Simulation summary

formula; space group; functional; result; expt.
TiRh4; I4/mmm; MACE-MPA-0 (machine-learned potential); "arithmetic mean of the Voigt and Reuss shear moduli 80.54 GPa; Hill-averaged Young's modulus 214.8 GPa; stiffness matrix element C11 353.8 GPa; stiffness matrix element C12 110.9 GPa; stiffness matrix element C13 180.9 GPa; stiffness matrix element C33 282.7 GPa"; -
Cu₂BaO₃; Cmmm, No. 65; HSE; "arithmetic mean of the Voigt and Reuss shear moduli 44.02 GPa; Hill-averaged Young's modulus 114.1 GPa; ν_VRH 0.296; polycrystalline longitudinal sound velocity 5.132 km s⁻¹; transverse elastic wave velocity in the polycrystal 2.761 km s⁻¹; θD from elastic constants 372.4 K"; -
ZnBeTe₂; P3m1, No. 156; PET-OMat-S (machine-learned potential); "arithmetic mean of the Voigt and Reuss shear moduli 28.11 GPa; Hill-averaged Young's modulus 70.78 GPa; stiffness matrix element C11 87.32 GPa; stiffness matrix element C12 33.89 GPa; stiffness matrix element C13 22.18 GPa; stiffness matrix element C33 110.0 GPa"; -
Hg₃Zn₂Te₅; I4̄m2, No. 119; GGA-PBEsol; "arithmetic mean of the Voigt and Reuss shear moduli 17.06 GPa; Hill-averaged Young's modulus 45.42 GPa; stiffness matrix element C11 71.56 GPa; stiffness matrix element C12 25.02 GPa; stiffness matrix element C13 38.07 GPa; stiffness matrix element C33 58.89 GPa"; -
Ru₆Nb₂B; Fm3̄m, No. 225; SevenNet-0 (machine-learned potential); "arithmetic mean of the Voigt and Reuss shear moduli 38.77 GPa; Hill-averaged Young's modulus 110.3 GPa; stiffness matrix element C11 301.4 GPa; stiffness matrix element C12 203.2 GPa; stiffness matrix element C44 33.08 GPa; ν_VRH 0.422"; -
CdZn₃C₄N₈; R3̄m, No. 166; PET-OMAD-S (machine-learned potential); "arithmetic mean of the Voigt and Reuss shear moduli 27.76 GPa; Hill-averaged Young's modulus 76.79 GPa; stiffness matrix element C11 136.7 GPa; stiffness matrix element C12 65.50 GPa; stiffness matrix element C13 80.97 GPa; stiffness matrix element C33 344.5 GPa"; -
Al₂Ru; I4/mmm, No. 139; PET-OMAD-S (machine-learned potential); "arithmetic mean of the Voigt and Reuss shear moduli 108.9 GPa; Hill-averaged Young's modulus 268.0 GPa; stiffness matrix element C11 281.1 GPa; stiffness matrix element C12 114.9 GPa; stiffness matrix element C13 112.4 GPa; stiffness matrix element C33 254.8 GPa"; -
Cd2Mg2SSe3; P3m1; PET-OMAD-S (machine-learned potential); "arithmetic mean of the Voigt and Reuss shear moduli 13.61 GPa; Hill-averaged Young's modulus 37.47 GPa; stiffness matrix element C11 70.40 GPa; stiffness matrix element C12 45.14 GPa; stiffness matrix element C13 37.06 GPa; stiffness matrix element C33 76.65 GPa"; -
W₂VTiN₄; Amm2, No. 38; PET-OMAD-S (machine-learned potential); "arithmetic mean of the Voigt and Reuss shear moduli 212.3 GPa; Hill-averaged Young's modulus 524.3 GPa; ν_VRH 0.235; polycrystalline longitudinal sound velocity 7.320 km s⁻¹; transverse elastic wave velocity in the polycrystal 4.309 km s⁻¹; θD from elastic constants 671.6 K"; -
CdAg₂SiSe₄; I4̄2m, No. 121; PET-OMAD-S (machine-learned potential); "arithmetic mean of the Voigt and Reuss shear moduli 15.29 GPa; Hill-averaged Young's modulus 42.05 GPa; stiffness matrix element C11 69.04 GPa; stiffness matrix element C12 48.12 GPa; stiffness matrix element C13 49.74 GPa; stiffness matrix element C33 70.97 GPa"; -
Ru₂LaSb₂; I4/mmm, No. 139; PET-OMat-S (machine-learned potential); "arithmetic mean of the Voigt and Reuss shear moduli 43.62 GPa; Hill-averaged Young's modulus 114.2 GPa; stiffness matrix element C11 160.5 GPa; stiffness matrix element C12 90.85 GPa; stiffness matrix element C13 63.78 GPa; stiffness matrix element C33 148.0 GPa"; -
Cd₂Mg₂TeS₃; Cm, No. 8; HSE; "arithmetic mean of the Voigt and Reuss shear moduli 18.07 GPa; Hill-averaged Young's modulus 48.58 GPa; highest Γ-point phonon frequency of the simulation cell 340.7 cm^-1; enthalpy of mixing ΔH_mix from the Cm end members MgCdS₂ and MgCdTe₂ 34.30 meV per atom; ν_VRH 0.344; polycrystalline longitudinal sound velocity 4.403 km s⁻¹"; -
MgYScPt2; I-4m2; PET-OMat-S (machine-learned potential); "arithmetic mean of the Voigt and Reuss shear moduli 13.44 GPa; Hill-averaged Young's modulus 38.51 GPa; stiffness matrix element C11 107.4 GPa; stiffness matrix element C12 84.25 GPa; stiffness matrix element C13 80.82 GPa; stiffness matrix element C33 168.8 GPa"; -
BaAl2TiO6; R-3; PET-OMat-S (machine-learned potential); "arithmetic mean of the Voigt and Reuss shear moduli 81.30 GPa; Hill-averaged Young's modulus 195.3 GPa; stiffness matrix element C11 268.8 GPa; stiffness matrix element C12 65.44 GPa; stiffness matrix element C13 36.80 GPa; stiffness matrix element C33 185.8 GPa"; -
NbMo; Amm2; SevenNet-0 (machine-learned potential); "arithmetic mean of the Voigt and Reuss shear moduli 33.64 GPa; Hill-averaged Young's modulus 95.99 GPa; ν_VRH 0.427; polycrystalline longitudinal sound velocity 5.348 km s⁻¹; transverse elastic wave velocity in the polycrystal 1.911 km s⁻¹; θD from elastic constants 251.3 K"; Nb0.5Mo0.5 (alloy, bcc, Im-3m): Debye temperature = 380 K (calorimetric)
CsCaAs; P4/nmm; BEEF-vdW; "arithmetic mean of the Voigt and Reuss shear moduli 10.30 GPa; Hill-averaged Young's modulus 25.99 GPa; stiffness matrix element C11 40.81 GPa; stiffness matrix element C12 6.04 GPa; stiffness matrix element C13 11.48 GPa"; -